With RPBE on r²SCAN+rVV10 geometries, we obtain for the short-circuited CoSi2/o-Hf0.5Zr0.5O2/CoSi2 heterostructure (polar Pca2_1 phase, Si-terminated electrodes, all layers (001)-oriented) (8 cation planes thick, ordered alloy, fluorite-type CoSi2 strained to fit the film, abrupt single-domain model, polarization counted from cubic fluorite, with 1/2 O added and 1/2 H added for each outermost cation at its top interface, at the top electrode) (remark: the same calculation in r2SCAN+rVV10 missed its lab check; the electrode is strained by up to 5.1%; an electrode reconstructed; electrons in the film probably pin an interface's barrier; includes any change in the interface's bonding) a switching-induced shift of the electron injection barrier (P away from minus toward the electrode) of 1.84 eV.

With TASK on r²SCAN+rVV10 geometries, we obtain for the short-circuited Rh/o-Hf0.5Zr0.5O2/Rh heterostructure (polar Pca2_1 phase, all layers (111)-oriented) (6 cation planes thick, ordered alloy, fcc Rh strained to fit the film, abrupt single-domain model, polarization counted from cubic fluorite, with 1/2 O removed and 1/2 F added for each outermost cation at its top interface, at the bottom electrode) (remark: the same calculation in r2SCAN+rVV10 missed its lab check; includes any change in the interface's bonding) a switching-induced shift of the electron injection barrier (P away from minus toward the electrode) of -0.16 eV.

Calculations on a zero-bias MIM junction of FE HfO2(111) (Pca2_1) with Ru(0001) on both sides (6 cation planes thick, hcp Ru strained to fit the film, abrupt single-domain model, polarization counted from cubic fluorite, with 1/2 O added for each outermost cation at its top interface, at the top electrode) with PBEsol with a finer k-mesh on r²SCAN+rVV10 geometries (remark: the same calculation in r2SCAN+rVV10 missed its lab check; includes any change in the interface's bonding) yield a switching-induced shift of the electron injection barrier (P away from minus toward the electrode) of -0.11 eV.

With spin-polarized r²SCAN+rVV10 on geometries relaxed without spin, we obtain for a wurtzite-type Zn0.67Mg0.33O(0001) capacitor with N-terminated VN(111) electrodes at zero bias (8 cation planes thick, ordered alloy with zigzag chains of the rarer cation, rock-salt VN strained to fit the film, abrupt single-domain model) (remark: the same calculation in r2SCAN+rVV10 missed its lab check; an electrode reconstructed; includes any change in the interface's bonding) a switching-induced shift of the electron injection barrier (P away from minus toward the electrode) of -0.54 eV.

Calculations on a zero-bias MIM junction of FE ZrO2(001) (Pca2_1) with W(110) on both sides (8 cation planes thick, bcc W strained to fit the film, abrupt single-domain model, polarization counted from cubic fluorite, with 1/2 F added for each outermost cation at its top interface, at the top electrode) with r²SCAN+rVV10 (remark: this method missed its lab check; includes any change in the interface's bonding) yield a switching-induced shift of the electron injection barrier (P away from minus toward the electrode) of -0.44 eV and a screening length λ_eff of -0.033 Å.

Calculations on a shorted capacitor of polar (Pca21) Hf0.5Zr0.5O2 (001) between Ti-ended TiN(111) electrodes (8 cation planes thick, ordered alloy, rock-salt TiN strained to fit the film, single domain, polarization counted from cubic fluorite, with Si in place of all the outermost cations at its top interface, at the bottom electrode) with PBEsol with a finer k-mesh on r²SCAN+rVV10 geometries (remark: the same calculation in r2SCAN+rVV10 missed its lab check; an interface reacted; includes any change in the interface's bonding) yield a switching-induced shift of the electron injection barrier (P away from minus toward the electrode) of 0.46 eV.

With PBEsol on r²SCAN+rVV10 geometries, we obtain for a zero-bias MIM junction of FE HfO2(001) (Pca2_1) with W(110) on both sides (8 cation planes thick, bcc W strained to fit the film, abrupt single-domain model, polarization counted from cubic fluorite, with 1/2 N added for each outermost cation at its top interface, at the bottom electrode) (remark: the same calculation in r2SCAN+rVV10 missed its lab check; includes any change in the interface's bonding) a switching-induced shift of the electron injection barrier (P away from minus toward the electrode) of -0.52 eV.

With r²SCAN+rVV10, we obtain for a shorted metal-ferroelectric-metal structure of Pca2_1 ZrO2(001) with Ti-terminated TiN(111) as top and bottom electrodes (8 cation planes thick, rock-salt TiN strained to fit the film, abrupt single-domain model, polarization counted from cubic fluorite, with 1/2 O removed and 1/2 N added for each outermost cation at its top interface, at the bottom electrode) (remark: this method missed its lab check; a band edge is near the Fermi level in r2SCAN+rVV10, so carriers may spill into the film; electrons in the film probably pin an interface's barrier; includes any change in the interface's bonding) a switching-induced shift of the electron injection barrier (P away from minus toward the electrode) of 0.61 eV.

Calculations on a wurtzite Al0.67Sc0.33N(0001) capacitor with short-circuited Mo(110) electrodes (8 cation planes thick, ordered alloy with zigzag chains of the rarer cation, bcc Mo strained to fit the film, single domain, with Y in place of all the outermost cations at its top interface, at the bottom electrode) with r²SCAN+rVV10 (remark: this method missed its lab check; an interface reacted; carriers spilled into the film in r2SCAN+rVV10, so barriers and fields reflect a pinned band edge, not the interface; includes any change in the interface's bonding) yield a switching-induced shift of the electron injection barrier (P away from minus toward the electrode) of -0.55 eV and a screening length λ_eff of -0.021 Å.